First-principles data

- RbGe2AsBr2 (space group P-6m2): PET-OMat-S (machine-learned potential) ΔHf -0.61 eV atom⁻¹
- WVSe4 (space group P-6m2): rev-vdW-DF2 ΔHf -0.63 eV atom⁻¹
- In2TeSe (space group R3m): PBE+D3 ΔHf -0.44 eV atom⁻¹
- Sc5In2N7 (space group I4/mmm): PET-OMat-S (machine-learned potential) ΔHf -1.30 eV atom⁻¹
- Al4PSb3 (space group Pmm2): GGA-PBE ΔHf -0.24 eV atom⁻¹
- In3Al2As4Sb (space group R3m): MACE-MPA-0 (machine-learned potential) ΔHf -0.24 eV atom⁻¹
- Zr3TaTi4Si8 (space group Pmm2): MACE-MPA-0 (machine-learned potential) ΔHf -0.50 eV atom⁻¹
- ZrVC2 (space group R-3m): GGA-PBEsol ΔHf -0.63 eV atom⁻¹